Calculations on a Si atom (bonded to 4 O at 1.57 to 1.82 Å; 2.7 Å from the defect's centre; 5.3 Å into the amorphous SiO2 from the interface) at an O vacancy (charge +2; 4.3 Å into the amorphous SiO2 from the interface) in a stack of SiO₂-covered GaN(11̄00) with PBEsol ΔSCF on HSE06 geometries (remark: atoms' shifts narrowly missed their lab check; one small model of the interface; the frozen core made Si's shifts 12% too large in test molecules; not converged with the cell's size) yield a ΔBE (Si 2p, same atom, with defect minus without) of 2.18 eV and an initial-state contribution to the Si 2p core-level shift relative to the same atom without the defect of 2.25 eV. With r2SCAN, we obtain for a Ga atom (bonded to 4 O; 2.83 Å from the defect) at an O vacancy (charge +2; the missing O was bonded to 1 In, 1 Ga and 1 Zn; nearest metals Ga at 2.4 Å, Zn at 2.6 Å, In at 2.6 Å, Ga at 2.8 Å and Ga at 2.9 Å) in amorphous 1:4:1 indium-gallium-zinc oxide (remark: not checked against measurements; a learned potential made the glass; without the cell's charged background, about 0.2 eV higher per unit of positive charge; with the core hole its sign may differ) a Ga 1s XPS binding energy shift (initial-state approximation) referenced to the mean of all Ga sites in the defect-free film of -0.27 eV and a defect-induced initial-state shift in the Ga 1s binding energy of the same atom of 0.18 eV. With r²SCAN+rVV10, we obtain for the reaction O-BCl2* + H2 → O-BHCl* + HCl (co-reactant's ligand exchange; following O-H* + BCl3 → O-BCl2* + HCl; the grafted B is bonded to one O of the surface) on α-cristobalite SiO2(101) with 4.9 single silanols per nm² (1.63 nm² cell) (remark: not checked against measurements) an initial-state adsorption energy ΔE_ads (negative if energetically favourable) of -0.08 eV, a ΔE_rxn (separated reactants → separated products) of 0.69 eV, an energy of the adsorbed products relative to the separated reactants, prior to desorption of 0.25 eV and an energy required to desorb the gaseous product of 0.43 eV. With r²SCAN+rVV10 on rev-vdW-DF2 geometries, we obtain for an ordered monolayer of the carboxylic acid C5H10O2 (R-COOH → RCOO* + ½ H2, R = butyl) on pristine ZrN(100) (packing density 3.18 molecules/nm², 1 per supercell) (remark: not checked against measurements) a per-molecule reaction energy ΔEr (from the uncoated surface and gaseous reactant, ΔEr < 0 favorable) of -3.58 eV and a φ (uncoated substrate) of 2.28 eV. With r2SCAN, we obtain for a Sr-on-Hf substitution adjacent to a S-on-O substitution in monoclinic HfO₂ (net charge -2, at the O lattice position having 3 Hf atoms 2.04 to 2.14 Å away) (remark: such values missed their lab check, which had only other elements; the frozen core may make Hf's shifts 10 to 20% too large) an initial-state Hf 4f BE shift vs. pristine bulk (one atom, 2.7 Å from defect center) of -0.50 eV, an initial-state Hf 4f BE shift vs. pristine bulk (one atom, 2.8 Å from defect center) of -0.48 eV and an initial-state Hf 4f BE shift vs. pristine bulk (one atom, 4.0 Å from defect center) of -0.31 eV. With PBEsol on rescaled r²SCAN geometries, we obtain for Br trapped at a vacancy of Al in Al3Sc (space group Pm-3m) (Br next to 4 Sc and 8 Al) (remark: not checked against measurements) a binding energy of interstitial bromine to the vacancy excluding ZPE (positive for attraction) of 4.00 eV and a Br–vacancy binding energy (relative to interstitial Br, positive for attraction, with r2SCAN ZPE correction) of 4.00 eV. With LAK on r²SCAN geometries, we obtain for an O atom (bonded to 3 In and 1 Ga; 3.11 Å from the defect) at an O vacancy (charge +2; the missing O was bonded to 2 In and 1 Ga; nearest metals Ga at 2.0 Å, In at 2.3 Å, In at 2.5 Å, Ga at 2.7 Å and In at 3.0 Å) in a-In-Ga-O (cation ratio In:Ga = 2:1) (remark: such values missed their lab check; a learned potential made the glass) a NQCC C_Q for ¹⁷O of 2.39 MHz. Calculations on a La-on-Al substitution adjacent to a F-on-O substitution in alpha-Al₂O₃ (space group R3̄c) (charge 0, spin 1/2, about C1 symmetry, nucleus: O with 4 Al at 1.87 to 2.01 Å, 2.01 Å from the atom with the most spin) with HSE06 (remark: this charge is never the stable one) yield a Fermi contact hyperfine coupling a_iso of ¹⁷O of -45.7 MHz, an anisotropic part b of the ¹⁷O hyperfine interaction (A∥ = a_iso + 2b) of -4.43 MHz, a ¹⁷O CQ of 2.32 MHz, an asymmetry parameter η of 0.52, an atomic spin population (Voronoi partitioning) of 0.033 electrons and a s contribution to the site's PAW-sphere spin magnetisation of 0.005 electrons. Calculations on an O vacancy (charge +2) in amorphous 1:1:2 indium-gallium-zinc oxide with r2SCAN (remark: not checked against measurements; a learned potential made the glass; with the core hole its sign may differ; some sites aren't minima in HSE06; most sites include a lasting rearrangement of the glass) yield a site-to-site 1σ variation in the initial-state O 1s CLS for 35 sites, each an average over O within 4 Å of the defect, relative to the same atoms without the defect of 0.15 eV. With r2SCAN, we obtain for an In atom (bonded to 5 O; 3.56 Å from the defect) at interstitial H (charge +1; as a hydroxyl; nearest metals In at 2.6 Å, In at 2.6 Å, In at 2.6 Å, In at 2.7 Å and Zn at 2.8 Å) in amorphous In-Zn oxide (In:Zn = 2:1) (remark: not checked against measurements; a learned potential made the glass; includes a lasting rearrangement of the glass; without the cell's charged background, about 0.2 eV higher per unit of positive charge; with the core hole its sign may differ) an In 1s XPS binding energy shift (initial-state approximation) referenced to the mean of all In sites in the defect-free film of 0.12 eV and a defect-induced initial-state shift in the In 1s binding energy of the same atom of 0.00 eV. With DD-RSH-CAM, we obtain for Cd on Ge's site in rutile GeO2 (space group P42/mnm) (remark: the host's gap may be too wide) an acceptor ionization energy (0/−1) of 1.45 eV, an acceptor level (0/−1) below Ec of 3.74 eV, a double acceptor level (−1/−2) above Ev of 2.06 eV and a double acceptor level (−1/−2) below Ec of 3.14 eV. With r2SCAN, we obtain for a H interstitial defect in zincblende AlAs (spin-polarized, total moment 1 μB at charge state 0 and 0 μB at charge state -1) (remark: one charge is never the lowest (negative U); such values missed their lab check) an effective vibrational energy ħΩ of the charge 0 state along the 0/-1 configuration coordinate of 21 meV, an energy released on relaxing charge state -1 from the equilibrium geometry of charge state 0 to its own of 0.85 eV, an electron–phonon coupling strength (Huang–Rhys factor) in charge state -1, from the geometry of charge state 0 of 35, an effective vibrational energy ħΩ of the charge -1 state along the 0/-1 configuration coordinate of 24 meV and a PL FWHM (0 K, electron capture, initial charge 0) of 0.32 eV. Calculations on Hf(NH)Br₄ on Hf/N-terminated HfN(100) with optB88-vdW//rev-vdW-DF2 (remark: the same calculation in rev-vdW-DF2 missed its lab check) yield an E_f (vs. Hf(s), HBr(g), NH₃(g), H₂(g)) of -11.71 eV. With r2SCAN, we obtain for orthorhombic ZrO₂ (space group Pca2₁) (polar o-phase (b < c < a setting), uniaxial tensile stress along [010], lateral stresses relaxed) an ε_trans (⊥ load, ⊥ [100]) at ε_axial = +1% of -0.2 %, an ε_trans (⊥ load, ⊥ [100]) at ε_axial = +2.5% of -0.6 %, an ε_trans (⊥ load, ⊥ [100]) at ε_axial = +5% of -1.2 %, an ε_trans (⊥ load, ⊥ [100]) at ε_axial = +7.5% of -1.8 %, an ε_trans (⊥ load, ⊥ [100]) at ε_axial = +10% of -2.4 % and an ε_trans (⊥ load, ⊥ [100]) at ε_axial = +12.5% of -3.0 %. Calculations on polar orthorhombic (Pca21) Hf₀.₅Zr₀.₅O₂ with Ge on 6.25% of the cation sites and Ti on 6.25% of the cation sites (zero pressure, single Hf₁₄Zr₁₄Ge₂Ti₂O₆₄ SQS realization, uniform (no nucleation or domain walls) switching through the tetragonal phase) with r2SCAN (remark: the same calculation in r2SCAN+rVV10 missed its lab check; real films switch at far lower fields) yield an Ec (intrinsic, max. path slope, forward) of 8.1 MV/cm and a theoretical intrinsic coercivity from the steepest slope of the polarization-reversal path, backward of 6.2 MV/cm. With HSE06-D3(BJ)//r²SCAN+rVV10 with a ωB97M-V cluster correction, we obtain for the reaction SnCl3* + H* → SnCl2* + HCl(g) (elimination from an adsorbed fragment; the group's Cl leaves with the other site's H, and its Sn atom bonds to that site) at two bonded surface atoms (Ge-SnCl3 and Ge-H) on otherwise H-terminated Si(110) (periodic cell with a 1.25 nm² cross section) (remark: not checked against measurements; no saddle was found) an activation energy of 2.29 eV and an overall barrier for reaction and desorption, taken as the largest uphill energy difference from any earlier to any later state of 2.29 eV.